monoclinic Pd7In3 in No. 12 was studied in r²SCAN, where its interband ε_2 at 0.5 eV equals 70, its interband ε_2 at 0.75 eV equals 43, its interband ε_2 at 1 eV equals 36, its interband ε_2 at 1.25 eV equals 36, its interband ε_2 at 1.5 eV equals 29 and its interband ε_2 at 2 eV equals 19.
Within r²SCAN, tetragonal La2Zn7Sn in No. 115 is found to have a R at λ = 450 nm of 55 %, a R at λ = 550 nm of 56 %, a R at λ = 633 nm of 56 % and a R at λ = 650 nm of 56 %.
Y3Mg9Rh2 in Immm was studied in r²SCAN, where its interband ε_2 at 3 eV equals 8.1 and its interband ε_2 at 5 eV equals 5.4.
Within r²SCAN, monoclinic Y3ZnAl3 in No. 12 is found to have an elastic constant C11 of 138 GPa, an elastic constant C12 of 42.0 GPa, an elastic constant C13 of 32.2 GPa, an elastic constant C22 of 119 GPa, an elastic constant C23 of 49.1 GPa and an elastic constant C33 of 126 GPa.
Within r²SCAN, tetragonal La2Ir4CuSn3 in No. 115 (remark: metallic, and in good metals electrons carry most of the heat) is found to have a B/G of 4.04, a longitudinal sound velocity of 3.97 km s⁻¹, a S-wave velocity V_S of 1.71 km s⁻¹, an average speed of sound of 1.93 km s⁻¹, a T_D of 209 K and a κ_ph,min of 0.54 W m-1 K-1.
Within r2SCAN+rVV10 shifted to the HSE06 gap, KLaGeS4 in P21 is found to have a direct-transition absorption onset at α = 1 × 10⁴ cm⁻¹ of 3.75 eV, a theoretical absorption onset relative to the band gap of 0.41 eV, a direct-transition absorption onset at α = 10 × 10⁴ cm⁻¹ of 4.23 eV, a linear absorption coefficient (direct transitions, 589 nm) of 0.00 per μm and an ideal PCE at 0.5 μm absorber thickness (direct transitions only) of 0.6 %.
rhombohedral BaSrPdGa in No. 160 was studied in r2SCAN+rVV10, where its bulk modulus equals 20 GPa.
orthorhombic Sr2PtCu3 in No. 25 was studied in r²SCAN, where its avg. Im ε_inter for λ from 800 to 2500 nm equals 15.
YHfCu2Sn2 in P-3m1 was studied in r²SCAN, where its volume equals 20.1 A^3/atom.
Within r2SCAN+rVV10, triclinic C15H8BrNS2 in No. 2 is found to have an elastic constant C44 of 2.3 GPa, an elastic constant C55 of 11.2 GPa, an elastic constant C66 of 4.5 GPa, an elastic constant C14 of 0.5 GPa, an elastic constant C15 of 1.8 GPa and an elastic constant C16 of -4.3 GPa.
cubic Rb4BiPa3O12 in No. 229 was studied in r²SCAN, where its energy separation ΔE to the next valence band equals 0.00 eV.
monoclinic LiCa2YSe4 in No. 10 was studied in r2SCAN+SOC, where its Δ_SO equals 0.39 eV, its VB spin splitting equals 0.00 meV, its spin-splitting coefficient α_VB equals 0.00 eV Å, its conduction-band spin splitting Δ_c equals 0.00 meV and its linear spin-splitting coefficient of the conduction band equals 0.00 eV Å.
Within HSE, orthorhombic Rb2AgVSe4 in No. 70 is found to have a theoretical E_g of 1.97 eV.
Within r²SCAN, orthorhombic SrNiP2 in No. 63 is found to have an absolute value of the nuclear quadrupole coupling constant of nickel of 8.18 MHz and a frequency of the uppermost Ni NQR line of 4.11 MHz.
Within r²SCAN, CsSn2(AsO4)3 in R-3c is found to have a band gap pressure coefficient of 118 meV/GPa, a theoretical band gap volume deformation potential of -11.4 eV, a theoretical slope of the minimum direct gap vs. ln(V/V_0) of -11.4 eV and a K of 96.5 GPa.
Within r²SCAN, tetragonal LaRhAuAl2 in No. 129 is found to have a real dielectric function ε_1(633 nm) of -2.1 and an ε″(633 nm) of 16.